First-principles data

compound	case	functional	remark	energy of dissociatively adsorbed H<sub>2</sub>S with adjacent fragments, using the r²SCAN functional [eV]
CrB-type nickel monoboride	(010) surface	DFT-r2SCAN	on (010), S next to Ni, H to B and Ni	-0.56